DFT results

Formula & Space group & Case & Theory & Remark & Maximum local spin moment [Bohr magnetons] & experimental value \\
\hline
perovskite YTiO3 & Pnma, orthorhombic & - & r²SCAN+D3(BJ)-ATM & - & 0.713 & ordered moment = 0.77 μB (powder, for Ti, low temperature, neutron diffraction) \\
tetragonal UGeO4(001) surface & I4_1/a, tetragonal & film 5.5 angstroms in thickness & r²SCAN & doubtful: the cell isn't fully relaxed & 2.006 & - \\
tetragonal MgNiN(110) surface & P4/mmm, tetragonal & film 11.0 angstroms in thickness & PBEsol & doubtful & 0.262 & - \\
cubic HfCrFeAl(110) surface & F-43m, cubic & film 6.5 angstroms in thickness & PBEsol & - & 2.920 & - \\
YInO3 & P63cm & W substituting for In, 1 in 6 & HSE06 & doubtful & 0.469 & - \\
monoclinic Ga6Al2NP7 & Cm, monoclinic & neutral vacant Al site (VAl) (site 2 of 2), 48 atoms per supercell & TM & - & 0.277 & - \\
α-Fe2O3 & R-3c & (11-20) surface, 7.0 Å film & r²SCAN & - & 3.981 & - \\
trigonal RbMgCrBr6(11-20) surface & P312, trigonal & film 13.3 angstroms in thickness & HISS & - & 3.055 & - \\
MgCo & Fd-3m & neutral Mg vacancy, 24-atom cell & TM & - & 1.692 & - \\
monoclinic Mn2TiSe4(010) surface & Cm, monoclinic & film 5.2 angstroms in thickness & HISS & doubtful: the cells may be in different spin or electronic states, so their differences needn't come from the stated change & 4.526 & - \\
rhombohedral CsReCl6(11-20) surface & R-3, rhombohedral & film 9.3 angstroms in thickness & HSE06 & - & 1.373 & - \\
orthorhombic Ag4BC23F20 & Imm2, orthorhombic & - & LDA & - & 0.251 & - \\
rhombohedral VInO3 & R3c, rhombohedral & - & HSE06 & - & 1.870 & - \\
hexagonal La3VAlS7 & P6_3, hexagonal & - & LDA & not the ground state; doubtful: the moment doesn't fit the electron count, so bands are partly filled on this k-mesh & 2.350 & - \\
rhombohedral BaOsF6(11-20) surface & R-3, rhombohedral & film 11.2 angstroms in thickness & AM05 & - & 1.454 & - \\
Cs2LiFeCl6 & - & (110) slab, roughly 14 Å in thickness, outermost Cl sites occupied by I & TASK & - & 4.029 & - \\
hexagonal Ba3V2O3S4 & P6_3, hexagonal & - & HSE06 & - & 1.871 & - \\
monoclinic CoI2O6 & P2_1, monoclinic & - & LDA+U & - & 2.663 & - \\
Mn2CoAl & F-43m & - & N12 & doubtful: the moment doesn't fit the electron count, so bands are partly filled on this k-mesh & 2.491 & - \\
HMnCl3 & - & 2D sheet & PBEsol & - & 4.433 & - \\
sanguite (KCuCl3) & P21/c & - & vdW-DF2 & not the ground state & 0.492 & - \\
monoclinic CaMnF6(100) surface & C2/m, monoclinic & film 11.7 angstroms in thickness & vdW-DF-cx & - & 2.582 & - \\
orthorhombic TiVO4(001) surface & Pmma, orthorhombic & film 9.4 angstroms in thickness & HSE06 & - & 0.868 & - \\
tetradymite-type Bi2Te2Se & - & Bi-site Re (ReBi), 1-in-14 replacement & HSE06 & doubtful: the run may have ended in a false, metastable or unconverged electronic or spin state & 2.025 & - \\